Calculated properties

the aqueous cleavage of the Si-Si bond of SiH2-SiH2 in the ring SiH2(SiH2)5 (a cluster model of amorphous silicon) by F⁻ (3 further explicit waters, etchant at 1 mol/L, associative path) was studied in r²SCAN-D4/SMD//B3LYP-D4 (remark: this method missed its lab check; the change with temperature is unreliable), where its log10 of the Eyring rate per bond in s⁻¹ (80 °C, 1 mol/L of etchant) equals -2.9.
a C2H5C5H4 overlayer on Al–Ru-terminated RuAl(110) (1.77 nm² cell) was studied in optB88-vdW//rev-vdW-DF2 (remark: not checked against measurements), where its mean formation energy per adsorbate (0.6 per nm², against CH4(g) and H2(g)) equals 5.30 eV, its mean formation energy per adsorbate (1.1 per nm², against CH4(g) and H2(g)) equals 5.29 eV, its mean formation energy per adsorbate (1.7 per nm², against CH4(g) and H2(g)) equals 5.29 eV, its mean formation energy per adsorbate (2.3 per nm², against CH4(g) and H2(g)) equals 5.40 eV, its mean formation energy per adsorbate (2.8 per nm², against CH4(g) and H2(g)) equals 5.66 eV and its mean formation energy per adsorbate (3.9 per nm², against CH4(g) and H2(g)) equals 6.04 eV.
Within r2SCAN, the complex formed by an aluminum substitutional on silicon and a carbon vacancy in 4H-SiC (space group P6$_3$mc, #186) (on the hexagonal site of Si and the quasi-cubic site of C, net spin 0 μB at charge -1 and 1 μB at charge -2, in a metastable form at charge -1) (remark: the spin is unsure; a lower electronic state was found; such values missed their lab check) is found to have a relaxation energy (charge -1, from the geometry of charge -2) of 0.51 eV, a Huang Rhys factor (charge -1, from the geometry of charge -2) of 13, an effective phonon energy (charge -1, along the -1/-2 configuration coordinate) of 34 meV, a relaxation energy (charge -2, from the geometry of charge -1) of 0.51 eV, a Huang Rhys factor (charge -2, from the geometry of charge -1) of 13 and an effective phonon energy (charge -2, along the -1/-2 configuration coordinate) of 35 meV.
Ge on Zr's site next to Hf on Zr's site in monoclinic ZrO2 (space group P21/c) (charge -2, atom: Ge with 3 O at 1.94 to 2.03 Å, part of the defect) was studied in r²SCAN ΔSCF (remark: such values missed their lab check), where its core-level Ge 2p binding-energy shift (relative to Ge on Zr's site at charge 0) equals -2.19 eV, its initial-state part of the Ge 2p shift (relative to Ge on Zr's site at charge 0) equals -2.20 eV and its final-state (screening) part of the Ge 2p shift (relative to Ge on Zr's site at charge 0) equals 0.01 eV.
ZrO$_2$:Gd (Pca2₁, 12.5% cation-site substitution, 3.12% of O sites vacant for charge balance) ((001) film at +2% biaxial strain, one quasi-random Zr28Gd4O62 cell, lowest unconstrained path found for polarization reversal in 32 formula units) was studied in HSE06 on r²SCAN+rVV10 geometries (remark: not checked against measurements; a more distorted form of the stress-free polar phase is lower), where its switching barrier equals 16.2 meV per formula unit.
The reaction GeCl2(g) + H* → GeHCl2* (insertion in a surface bond) at a surface Si atom on hydrogen-terminated Si(111) surface (1.15 nm² cell) was studied in rev-vdW-DF2//r²SCAN+rVV10 (remark: not checked against measurements), where its activation barrier (from the adsorbed state) equals 1.16 eV, its transition-state energy (relative to the separated reactants) equals 0.76 eV, its reverse barrier equals 1.43 eV and its overall barrier (largest rise from any state to a later one) equals 1.16 eV.
Within r²SCAN+rVV10, a surface O atom (bonded to 3 Mo, and to Ti of the adsorbate; 0.1 Å above the adsorbate-free surface's top heavy atom; one of 2 alike) beside intact adsorbed Ti(NMe2)4 on Mo(110)-(2×1) with 0.5 ML of O in threefold hollow sites (coverage 0.89 per nm²) (remark: at best metastable, as a reacted form is lower) is found to have a shortest bond length O-Mo of 2.05 Å, a longest bond length O-Mo of 2.18 Å and a bond length O-Ti (to the adsorbate) of 2.30 Å.
Within r²SCAN+rVV10, Sb2Te3 (space group R-3m) (tetradymite structure, in tension along [2-1-10], other stresses relaxed) (remark: past the first instability in r2SCAN+rVV10) is found to have a transverse strain (perpendicular to the load and to [01-10], at 7.5% tensile strain) of -3.4 %, a transverse strain (perpendicular to the load and to [01-10], at 10% tensile strain) of -4.6 %, a transverse strain (perpendicular to the load and to [01-10], at 12.5% tensile strain) of -6.0 %, a transverse strain (perpendicular to the load and to [01-10], at 13.8% tensile strain) of -6.9 %, a transverse strain (perpendicular to the load and to [01-10], at 15% tensile strain) of -7.7 % and a transverse strain (perpendicular to the load and to [01-10], at 17.5% tensile strain) of -8.9 %.
Within PBEsol on HSE06 geometries, the complex formed by a boron antisite on the nitrogen site and a nitrogen antisite on the boron site in h-BN (space group P6$_3$/mmc, #194) (at the measured lattice, charge -1, spin 1/2, about C1 symmetry, nucleus: N with 2 B at 1.38 to 1.45 Å and 1 N at 1.42 Å, part of the defect, 2.61 Å from the atom with the most spin) (remark: this charge is never the stable one) is found to have an isotropic ¹⁴N hyperfine coupling a of -1.39 MHz, an axial ¹⁴N hyperfine coupling b (A∥ = a + 2b) of 1.73 MHz, a quadrupole coupling eQVzz/h of ¹⁴N of 5.12 MHz and a net spin on the atom (in its Voronoi cell) of 0.034 electrons.
the reaction Al(C2H5)2(acac)* → Al(C2H5)(acac)* + C2H5* on Al/Cu-terminated η2-CuAl(001) (axes b < c < a) (acac: acetylacetonate) was studied in rev-vdW-DF2 (remark: the saddle has no imaginary mode on a rigid slab), where its Al-C distance in the transition state (breaking bond) equals 2.14 Å, its net Bader charge on the adsorbate in the transition state equals -1.52 e and its zero-point correction to the forward barrier equals 0.00 eV.
the reaction Rh(EtCp)(chd)* → Rh(EtCp)* + chd* on Rh(211) (chd: 1,3-cyclohexadiene) was studied in rev-vdW-DF2 (remark: this method missed its lab check; an adsorbate's ring lies on the surface, and has nearly left its metal; DFT didn't follow the whole path), where its activation barrier from the adsorbed reactant equals 0.13 eV.
Within r²SCAN+rVV10//rev-vdW-DF2, single H atom on RuSi (CsCl type) (110) terminated by both Ru and Si, with 7.2 preadsorbed Cl per nm² (0.97 nm² cell) (remark: the same calculation in rev-vdW-DF2 missed its lab check on clean surfaces) is found to have a formation energy (against H2(g)) of -0.15 eV and a change in adsorption energy from the clean surface (positive if weaker) of 0.13 eV.
Within r²SCAN+rVV10, the reaction As-As + HCl → As-Cl + H-As of one molecule with one As-As bond in amorphous As$_2$Se$_3$ network (at one 2.48 Å bond picked as typical, with the attacked As bonded to 2 Se and 1 As, and the leaving As to 2 Se and 1 As at angles of 97° and 102° to the bond) (remark: a learned potential made the glass) is found to have a zero-point correction to the energy of the molecule beside the bond before it reacts (relative to the free gas and the empty glass) of 0.03 eV.
Within PBEsol with a finer k-mesh on r²SCAN+rVV10 geometries, a shorted FeCAP made of (001)-oriented Pca21 HfO$_2$ and (111)-oriented, titanium-terminated TiN electrodes (8 cation planes thick, rock-salt TiN strained to fit the film, abrupt single-domain model, polarization counted from cubic fluorite, with 1/2 O removed and 1/2 F added for each outermost cation at its top interface) (remark: not checked against measurements) is found to have an energy difference between the polarities (polarized up minus down) of -0.21 J/m².
Within TASK on r²SCAN geometries, MgZnO2 (Pmc21) with Si on 3.12% of the Mg sites (6.6×10²⁰ cm⁻³) (ordered alloy, periodic array of neutral dopants, at the undoped r2SCAN lattice, no spin-orbit coupling) (remark: not checked against measurements) is found to have a shift on doping of the lowest level into which the valence band edge splits of -0.041 eV, a spectral weight of the lowest level into which the valence band edge splits of 26 %, a shift on doping of the second-lowest level into which the valence band edge splits of 0.038 eV and a spectral weight of the second-lowest level into which the valence band edge splits of 57 %.
the Σ3 (112)[1$\bar{1}$0] symmetric tilt CSL boundary in CsCl-type IrAl with Ir substituted by W (substituting on the most compressed Ir site, one solute atom per 0.88 nm²) was studied in r2SCAN (remark: not checked against measurements), where its segregation energy from a substitutional site in bulk IrAl (negative if bound) equals 0.40 eV.
A surface W atom (bonded to 10 W, and to Ti of the adsorbate; level with the adsorbate-free surface's top heavy atom; one of 2 alike) beside the adsorbed product of the step Ti(NMe2)3* → Ti(NMe2)2* + NMe2* (earlier: Ti(NMe2)4 dissociates at its bond to NMe2) on clean W(110) surface (coverage 0.88 per nm²) was studied in r²SCAN on r²SCAN+rVV10 geometries (remark: the product may have lower forms), where its Bader charge of W (ground state) equals -0.28 e, its Bader charge of W (with the core hole, counting its charge) equals -0.90 e and its range of the initial-state W 4f7/2 shifts over the like atoms (highest less lowest) equals 0.11 eV.
Within r²SCAN+rVV10//rev-vdW-DF2, the reaction CH3CH2OH* → CH3CH2O* + H* on Ir(111) precovered with 1.9 (Cp) per nm² (1.61 nm² cell) (remark: the same calculation in rev-vdW-DF2 missed its lab check on clean surfaces' barriers; the layer has a lower arrangement that the search missed; it binds differently on the clean surface; the clean surface's cell may differ in width) is found to have an energy of the transition state less that on the clean surface, both relative to the gas of 0.06 eV.
An In atom (bonded to 6 O; 3.86 Å from the defect) at an O vacancy (charge 0; the missing O was bonded to 1 In, 1 Ga and 1 Zn; nearest metals Zn at 1.5 Å, In at 1.6 Å, Ga at 2.6 Å, Ga at 3.3 Å and In at 3.7 Å) in InGaZnO$_4$ quenched into the amorphous state at 3 K ps⁻¹ was studied in r2SCAN (remark: not checked against measurements; a learned potential made the glass; with the core hole its sign may differ), where its initial-state In 1s binding-energy shift (relative to its element's mean in the defect-free film) equals -0.20 eV and its initial-state In 1s binding-energy shift (relative to the same atom without the defect) equals -0.04 eV.
the transition state of the gas-phase protolysis TiCpCl3 + N2H4 → Ti(NH2NH)CpCl2 + HCl (singlet path, step 1 of 2) was studied in ωB97X-D3(BJ), where its magnitude of the imaginary frequency equals 70 cm-1, its Cl-H distance (additional bond between the two reactants) equals 2.17 Å, its Cl-H Mayer bond order (additional bond between the two reactants) equals 0.16 and its total Hirshfeld charge on the first reactant's atoms equals -0.38 e.
Within r2SCAN, Hf_Ti substitutional defect in amorphous Ti$_{35}$Al$_{15}$N$_{50}$ (mean over sites) (remark: not checked against measurements; a learned potential made the glass) is found to have a substitution energy (against bulk Hf and bulk Ti) of 0.00 eV.
Within HISS, a Ga vacancy near the interface of Al2SiO5 on GaN(0001) (4.1 Å into the GaN from interface 2, the N face, (000-1), of GaN against Al2SiO5, at a site bonded to 4 N, Fermi level at the VBM of GaN, against α-Ga) (remark: one site in one model; includes a wider rearrangement of the stack; an unsure charge correction; a hybrid's energy for a metal is a doubtful reference; not checked against measurements) is found to have a formation energy (charge +4) of 2.94 eV.
Within r2SCAN, O substituting for N at the Σ5 (310)[001] symmetric tilt grain boundary in rock-salt TiN (substituting for N 1.2 Å from the boundary plane, one solute atom per 0.57 nm²) (remark: not checked against measurements) is found to have a segregation energy from a substitutional site in bulk TiN (negative if bound) of 0.20 eV.
Within HSE06 on r²SCAN+rVV10 geometries, layered hexagonal (held flat) GaN with Mg on 25% of the cation sites and W on 8.33% of the cation sites (stress-free, one quasi-random Ga32Mg12W4N48 cell) (remark: not checked against measurements) is found to have a highest filled level relative to the wurtzite phase's (aligned at the anions) of 0.18 eV and a lowest empty level relative to the wurtzite phase's (aligned at the anions) of -0.43 eV.
Within HSE06 on r²SCAN+rVV10 geometries, HfO$_2$:Y (Pca2₁, 6.25% cation-site substitution, 1.56% of O sites vacant for charge balance) ((001) film at -3% biaxial strain, one quasi-random Hf30Y2O63 cell, uniform polarization reversal with the polar and spacer layers swapping roles) (remark: not checked against measurements) is found to have a switching barrier of 64.1 meV per formula unit.
Within LDA, a bilayer of ZrSSe (S-Zr-Se from the bottom) on SnSe2 in AbC BaC stacking (sites lettered from the bottom, anions in capitals, strained to a common lattice) (remark: not checked against measurements) is found to have a calculated band gap of 0.57 eV.
Within ωB97X-D3(BJ), gaseous Co(CO)2(NO)(py)⁺ (doublet, cation of: dicarbonyl(nitrosyl)(pyridine)cobalt) is found to have a largest C-Co-N angle of 109 degrees and a N-Co-N angle of 134 degrees.
Within TASK, interstitial hydrogen close to the interface between SiO$_2$ and GaN(1$\bar{1}$00) (3.3 Å into the amorphous SiO2 from interface 1, bonded to 1 O at charge +1, bonded to 1 Si at charge -1) (remark: one site in one model; one charge is only metastable; its depth differs with its charge; the same calculation in HSE06 missed its lab check) is found to have a transition level above valence band of GaN (+1/0) of 4.18 eV.
An In atom (bonded to 6 O; 3.41 Å from the defect) at interstitial H (charge +1; as a hydroxyl; nearest metals In at 2.6 Å, In at 2.6 Å, In at 3.0 Å, In at 3.4 Å and In at 3.4 Å) in amorphous In-Ga oxide (In:Ga = 1:1) was studied in r2SCAN (remark: not checked against measurements; a learned potential made the glass; without the cell's charged background, about 0.2 eV higher per unit of positive charge; with the core hole its sign may differ), where its initial-state In 1s binding-energy shift (relative to its element's mean in the defect-free film) equals 0.02 eV and its initial-state In 1s binding-energy shift (relative to the same atom without the defect) equals -0.03 eV.
A Zn atom (bonded to 4 O; to 5 O without the defect; 3.49 Å from the defect) at an O vacancy (charge 0; the missing O was bonded to 1 In, 1 Ga and 1 Zn; nearest metals In at 1.3 Å, Ga at 1.7 Å, Zn at 3.2 Å, In at 3.4 Å and Zn at 3.5 Å) in amorphous In-Ga-Zn oxide (In:Ga:Zn = 1:2:1) was studied in r2SCAN (remark: such values missed their lab check; a learned potential made the glass; includes a lasting rearrangement of the glass), where its quadrupole coupling C_Q of ⁶⁷Zn equals 13.2 MHz and its field-gradient asymmetry η equals 0.75.
Within DD-PBE0, oxygen interstitial defect in a-Ga-Zn-O, Ga/Zn = 1/2 (at a site where it rests at charge 0 as a peroxide ion, with O bonded to Ga at 1.94 Å, Ga at 1.94 Å, and O bonded to Zn at 2.05 Å, Zn at 2.06 Å) (remark: a learned potential made the glass; not checked against measurements, and a related check on crystals missed; a single hole may be bound too weakly; one site in one model) is found to have a transition level below conduction band (0/-1) of 1.73 eV and a transition level above valence band (0/-1) of 2.28 eV.
The reaction ZnBr2* → ZnBr2(g) at the added Zn atom (originally bonded to 5 F) on ZnF$_2$(110) with one added ZnF$_2$ unit (1.65 nm² cell) was studied in HSE06-D3(BJ)//r²SCAN+rVV10 (remark: not checked against measurements), where its desorption energy of the etch product equals 1.65 eV.